PET-MAD-S 1.6+D3(BJ) (machine-learned potential) gives Ga8Te2Se5S (P3m1) a GH of 19.35 GPa, a Hill Young's modulus EH of 48.23 GPa, a single-crystal elastic constant C11 of 91.97 GPa, a single-crystal elastic constant C12 of 23.82 GPa, a single-crystal elastic constant C13 of 10.25 GPa and a single-crystal elastic constant C33 of 40.21 GPa. EAM (force field) predicts that CsCl-type cobalt aluminide has a GH of 30.34 GPa, a Hill Young's modulus EH of 84.51 GPa, a single-crystal elastic constant C11 of 140.6 GPa, a single-crystal elastic constant C12 of 126.8 GPa, a single-crystal elastic constant C44 of 71.42 GPa and an isotropic Poisson ratio (VRH) of 0.393. As measured, it has a Young's modulus of 294 GPa (B2). PET-OMAD-S (machine-learned potential) predicts that SnGe₉ (Imm2, No. 44) has a GH of 34.70 GPa and a Hill Young's modulus EH of 87.09 GPa. SevenNet-l3i5+D3(BJ) (machine-learned potential) predicts that Mo4SSe6Te (Pm) has a GH of 17.74 GPa, a Hill Young's modulus EH of 47.29 GPa and an isotropic Poisson ratio (VRH) of 0.333.